Computed values

gaseous TeMe(OSiMe3), name: methyl(trimethylsiloxo)tellurium by G0W0@ωB97X-D3(BJ)//ωB97X-D3(BJ) (remark: not checked against measurements) -> binding energy of occupied level 14 counted down from the HOMO, degenerate levels counted once 23.0 eV, binding energy of occupied level 15 counted down from the HOMO, degenerate levels counted once 29.5 eV
gaseous AlCl2(OSiMe3), name: dichloro(trimethylsiloxo)aluminium by G0W0@ωB97X-D3(BJ)//ωB97X-D3(BJ) (remark: not checked against measurements) -> binding energy of occupied level 14 counted down from the HOMO, degenerate levels counted once 22.3 eV, binding energy of occupied level 15 counted down from the HOMO, degenerate levels counted once 23.1 eV, binding energy of occupied level 16 counted down from the HOMO, degenerate levels counted once 25.2 eV, binding energy of occupied level 17 counted down from the HOMO, degenerate levels counted once 30.1 eV